PET-OMat-S (machine-learned potential) run on RhNiSi4 in R-3m finished: ΔEf = -0.42 eV atom⁻¹
LAK run on Ca4CdHg3Ge4 in I-42m (remark: doubtful: it includes the strain energy of another functional's geometry) finished: ΔEf = -0.20 eV atom⁻¹
DFT-HSE06 run on Ba2CuSi2O7 in P-421m finished: ΔEf = -2.70 eV atom⁻¹
DFT-PBEsol run on Cd5STe4 in I4/m finished: ΔEf = -0.29 eV atom⁻¹
DFT-r2SCAN run on HfFe2Ge in Fm-3m finished: ΔEf = -0.14 eV atom⁻¹
r²SCAN+rVV10 run on Ti4Co5Cu in P4/mmm (remark: doubtful: it includes the strain energy of another functional's geometry) finished: ΔEf = -0.21 eV atom⁻¹
r²SCAN+rVV10 run on TaNbSnO6 in Cm (remark: doubtful: it includes the strain energy of another functional's geometry) finished: ΔEf = -2.58 eV atom⁻¹
DFT-r2SCAN run on Nb4Pt in Fmmm finished: ΔEf = -0.25 eV atom⁻¹
MACE-MPA-0 (machine-learned potential) run on Pd6SnTe2 in I4mm finished: ΔEf = -0.44 eV atom⁻¹
DFT-HSE06 run on V3W in Fm-3m (remark: doubtful: it includes the strain energy of another functional's geometry) finished: ΔEf = -0.04 eV atom⁻¹
DFT-r2SCAN run on TiTa5W6 in Immm finished: ΔEf = -0.06 eV atom⁻¹
rev-vdW-DF2 run on LaHBr2 in P63/mmc, sheet, 1 layer finished: ΔEf = -1.78 eV atom⁻¹
DFT-r2SCAN run on Fe10SnPb in C2/m (remark: doubtful: it includes the strain energy of another functional's geometry) finished: ΔEf = 0.18 eV atom⁻¹
DFT-r2SCAN run on Pt2NiSi4 in R-3m finished: ΔEf = -0.47 eV atom⁻¹
DFT-PBEsol run on BaZn2AsSb in P4/nmm finished: ΔEf = -0.54 eV atom⁻¹
r²SCAN+SOC run on TaNb in R-3m finished: ΔEf = 0.10 eV atom⁻¹
SCAN+rVV10 run on GdYSc2O6 in Pmn21 (remark: doubtful: it includes the strain energy of another functional's geometry) finished: ΔEf = -3.95 eV atom⁻¹
SevenNet-0 (machine-learned potential) run on Ca5Bi2O2 in P4/mmm finished: ΔEf = -1.80 eV atom⁻¹
r²SCAN+SOC run on HfTiZr8In2 in C2/m finished: ΔEf = -0.14 eV atom⁻¹
r²SCAN+SOC run on Ag5Cu in Amm2 (remark: doubtful: it includes the strain energy of another functional's geometry) finished: ΔEf = 0.07 eV atom⁻¹
DFT-PBEsol run on NdScGe in I4/mmm finished: ΔEf = -0.71 eV atom⁻¹
DFT-r2SCAN run on CsRb4I5 in Immm finished: ΔEf = -1.86 eV atom⁻¹
SG4 run on RhSeI in P21/m (remark: doubtful: it includes the strain energy of another functional's geometry) finished: ΔEf = -0.42 eV atom⁻¹
rMS-RPBEl run on Ti6Si2CF6 in P-31m (remark: doubtful: it includes the strain energy of another functional's geometry) finished: ΔEf = -1.70 eV atom⁻¹